1. Y2Ag2Ga3 in C2/m: r²SCAN mean distance from Ga to its 5 nearest neighbours 2.662 Å
2. Ba3Pd3GaSi2Ge6 in Fmm2: r²SCAN mean distance from Ga to its 5 nearest neighbours 2.755 Å